compound  symmetry  functional  remark  incompressibility [GPa]
Na3AgBr3I  Pm-3m  PBE0  -  23
ordered YCoSi₀.₇₅Ge₀.₂₅  I4mm, no. 107  DFT (PBEsol)  -  103
BiInO2S  P4mm  BEEF-vdW  -  79
vanadium ruthenium oxide (VRuO₄)  Cmmm, no. 65  HSE06 hybrid DFT  -  280
ordered Mg₀.₇₅Cd₀.₂₅O  Cmmm, no. 65  DFT (PBEsol)  -  152
YPd2P2  P4/mmm  PET-OMat-S (machine-learned potential)  -  120
TaHfMoS6  P3m1  rVV10  -  52
strontium tin chloride (SrSnCl₆)  Fm-3m, no. 225  DFT (PBEsol)  -  25
ScPdGa₅ intermetallic  P4/mmm, no. 123  DFT (PBEsol)  -  93
Ca2Ag3Au3Ga4  Imm2  PET-MAD-S 1.6 (machine-learned potential)  -  79
TiPtNiAl intermetallic  F-43m, no. 216  optB88-vdW  -  178
Zr₅RuAl₄ intermetallic  P4/mmm, no. 123  PET-MAD-S 1.6 (machine-learned potential)  -  109
W₂IrPt intermetallic  Pmm2, no. 25  DFT (PBEsol)  -  347
ordered LiSn₀.₅Ge₀.₅Se₂  Cm, no. 8  SevenNet-l3i5 (machine-learned potential)  doubtful: the cell is unstable against strain in DFT  20
ordered In₀.₅Ga₀.₂₅Al₀.₂₅As  P-4m2, no. 115  r2SCAN meta-GGA  -  66
barium magnesium arsenide (Ba₃Mg₂As₄)  C2/m, no. 12  PET-MAD-S 1.6 (machine-learned potential)  -  40